DFT results

Calculations on Sn4Pt3MnSr2 [P-4m2] with r²SCAN yield a nearest neighbours (Pt–Sn) of 2.68 Å, a nearest neighbours (Mn–Sn) of 2.73 Å and a nearest neighbours (Sr–Sn) of 3.49 Å. With r²SCAN, we obtain for Al3CuPt4Sr2 [P-4m2] a nearest neighbours (Pt–Al) of 2.50 Å, a nearest neighbours (Pt–Cu) of 2.56 Å and a nearest neighbours (Sr–Pt) of 3.30 Å. With r²SCAN, we obtain for AlMn3 [I4/mmm] a nearest neighbours (Mn–Al) of 2.64 Å and a nearest neighbours (Mn–Mn) of 2.64 Å. With r²SCAN, we obtain for LaYSc2 [Fm-3m] a nearest neighbours (La–Sc) of 3.39 Å and a nearest neighbours (Y–Sc) of 3.39 Å. Calculations on MgScCa2O [P4/mmm] with r²SCAN yield a nearest neighbours (Sc–O) of 2.11 Å, a nearest neighbours (Ca–O) of 2.59 Å and a nearest neighbours (Ca–Mg) of 3.34 Å. With r²SCAN, we obtain for GaZrSc2 [Pmma] a nearest neighbours (Sc–Ga) of 2.83 Å and a nearest neighbours (Sc–Zr) of 3.07 Å. With r²SCAN, we obtain for MnCr2 [I4/mmm] a nearest neighbours (Cr–Cr) of 2.61 Å and a nearest neighbours (Cr–Mn) of 2.63 Å. Calculations on Li2ScCl5 [Cmcm] with r²SCAN yield a nearest neighbours (Li–Cl) of 2.40 Å and a nearest neighbours (Sc–Cl) of 2.42 Å. Calculations on NbEuSr2O6 [P21/c] with r²SCAN yield a nearest neighbours (Nb–O) of 2.00 Å, a nearest neighbours (Eu–O) of 2.29 Å and a nearest neighbours (Sr–O) of 2.51 Å. Calculations on PbO [I4/m] with r2SCAN+rVV10 yield a nearest neighbours (Pb–O) of 2.22 Å. Calculations on BaSr4Mg [P4/mmm] with r²SCAN yield a nearest neighbours (Sr–Mg) of 3.64 Å, a nearest neighbours (Sr–Sr) of 4.12 Å and a nearest neighbours (Ba–Ba) of 4.24 Å. With r²SCAN, we obtain for Zn5Cu4Ta [P4/mmm] a nearest neighbours (Cu–Zn) of 2.52 Å and a nearest neighbours (Ta–Zn) of 2.80 Å. With r2SCAN+rVV10, we obtain for C13H11NO5S [P-1] a nearest neighbours (C–H) of 1.08 Å, a nearest neighbours (C–O) of 1.19 Å, a nearest neighbours (O–N) of 1.37 Å, a nearest neighbours (C–C) of 1.38 Å and a nearest neighbours (C–S) of 1.79 Å. Calculations on NbI2Br2Cl [P-1] with r2SCAN+rVV10 yield a nearest neighbours (Nb–Cl) of 2.33 Å, a nearest neighbours (Nb–Br) of 2.44 Å and a nearest neighbours (Nb–I) of 2.65 Å. With r²SCAN, we obtain for Ir3Fe13 [P4/mmm] a nearest neighbours (Fe–Fe) of 2.50 Å and a nearest neighbours (Fe–Ir) of 2.52 Å. With r²SCAN, we obtain for Zn2Ni6Ca3 [Im-3m] a nearest neighbours (Ni–Zn) of 2.46 Å and a nearest neighbours (Ca–Ni) of 2.76 Å.